First-principles data

| Formula | Symmetry | Theory | Result |
|---|---|---|---|
| Sc6Ru5Ag | Immm | DFT-r2SCAN | ρ_ph(300 K) along the best-conducting direction (r2SCAN) 7.89 μΩ·cm |
| MgAg₃ | I4/mmm | DFT-r2SCAN | ρ_ph(300 K) along the best-conducting direction (r2SCAN) 2.82 μΩ·cm |
| tetratin triphosphide | R3̄m | DFT-r2SCAN | ρ_ph(300 K) along the best-conducting direction (r2SCAN) 18.01 μΩ·cm; r2SCAN electrical resistivity anisotropy ratio (max/min) 2.01; phonon contribution to the resistivity at 77 K (Ziman formula, r2SCAN meta-GGA) 3.24 μΩ·cm; r2SCAN relative temperature coefficient of the electron-phonon resistivity, d(ln ρ)/dT, at 300 K 0.367 % per K; electron transport lifetime τ_tr at 300 K (Drude model, r2SCAN) 10.0 fs; Drude plasma frequency calculated with r2SCAN 4.77 eV |
| TiV₂C₃ | P3̄m1 | DFT-r2SCAN | ρ_ph(300 K) along the best-conducting direction (r2SCAN) 47.52 μΩ·cm; r2SCAN electrical resistivity anisotropy ratio (max/min) 1.10; phonon contribution to the resistivity at 77 K (Ziman formula, r2SCAN meta-GGA) 4.21 μΩ·cm; r2SCAN relative temperature coefficient of the electron-phonon resistivity, d(ln ρ)/dT, at 300 K 0.431 % per K; Drude scattering time τ at 300 K 5.54 fs; Drude plasma frequency calculated with r2SCAN 4.25 eV |
| Ca₂Ir₃Al₉ | Cmcm | DFT-r2SCAN | ρ_ph(300 K) along the best-conducting direction (r2SCAN) 26.33 μΩ·cm |
| Pr10Sb3Te3 | P-62m | DFT-r2SCAN | ρ_ph(300 K) along the best-conducting direction (r2SCAN) 23.78 μΩ·cm |
| Hf₃InC₂ MAX phase | - | DFT-r2SCAN | ρ_ph(300 K) along the best-conducting direction (r2SCAN) 12.66 μΩ·cm |
| Ti₂CN | R3̄m | DFT-r2SCAN | ρ_ph(300 K) along the best-conducting direction (r2SCAN) 12.73 μΩ·cm |